Computed values

BiSbSe3 (Pnma), (100) surface, 11.6 Å film | DFT (PBE) | IP 5.32 eV
GeSiN2O (P1), neutral Si-on-Ge antisite, 30-atom supercell | PBE0@PBE | calculated maximum bandgap in the neighbourhood of the Fermi energy 6.276 eV | calculated HOMO-LUMO energy gap ΔEHL 6.276 eV